OH-covered 4H-SiC (0001) face (one OH per topmost silicon atom), O atom (bonded to O and Si of the surface) of reacted atomic O (turned into HO2 (with OH from the slab, on Si)), coverage 1.02 per nm²; r2SCAN+rVV10 (remark: an idealized termination; other products may be lower); O–O(surface) bond distance: 1.45 Å; O–Si bond length to the surface: 1.68 Å; perpendicular height above the outermost heavy atom of the adsorbate-free substrate: 0.0 Å
reaction 1/2 [RuCl2(CO)3]2(g) + SiH4(g) → Ru(s) + SiCl2(g) + 3 CO(g) + 2 H2(g); rev-vdW-DF2 (remark: this method missed its lab check, putting depositions too far uphill); electronic reaction energy ΔEr: 2.97 eV; ΔrG at 200 °C, pi = 1 bar for every gas: -0.40 eV; ΔrG at 300 °C, pi = 1 bar for every gas: -1.03 eV; ΔrG at 400 °C, pi = 1 bar for every gas: -1.66 eV
monoclinic HfO2, B at an interstitial site, net spin 0 μB at charge +3 and 1 μB at charge +2, in a metastable form at charge +3; HISS (remark: one charge is never the lowest (negative U); such values missed their lab check); vertical absorption energy for exciting an electron from the defect at charge +2 to the conduction band: 4.07 eV
gas-phase dissociation TaCl4(StBu) → TaCl4 + StBu; r2SCAN-D4//ωB97X-D3(BJ) (remark: not checked against measurements); D_0: 2.79 eV
Si(111), with one Cl on each top Si atom, after adsorbing 1.7 Cl per nm², reaction 1/2 Cl2(g) → Cl(surface), 1.15 nm² cell; (RPA+rSE)@PBEsol//r2SCAN+rVV10 (remark: r2SCAN+rVV10 missed its lab check on metals; a rebuilt layer, which a real surface needn't reach); mean energy change of the reaction on going from zero to this coverage: -0.50 eV
Si-Si bond breaking by a pair of HF molecules in water for silicon modeled as a Si(SiH3)2(OH)-SiH3 cluster, 3 further explicit waters, etchant at 1 mol/L, its parts already together, associative path; PBE0-D3(BJ)/SMD//B3LYP-D4 (remark: this method missed its lab check; in ωB97M-V/SMD it lies below a neighboring minimum, so is no barrier from that side); free energy of the third transition state (2 hydrogen transfers) relative to the isolated reactants at 25 °C: 87.9 kJ mol⁻¹
In-Ga-Zn oxide (amorphous, 2:2:1 metal atomic ratio), O atom (bonded to 1 In and 2 Ga at 1.79 to 2.20 Å), defect-free, quenched sample 1; r2SCAN (remark: such values missed their lab check; a learned potential made the glass); ¹⁷O NMR quadrupolar coupling parameter C_Q: 4.97 MHz; asymmetry parameter η of the electric field gradient tensor: 0.49
the reaction HCOOH* → COOH* + H* on Rh(111) precovered with 3.0 CH2CHCH2 per nm², 1.01 nm² cell; rev-vdW-DF2 (remark: this method missed its lab check on clean surfaces' barriers; any barrier to entering the layer is left out); Ea,app (from the gas-phase reactant): -0.27 eV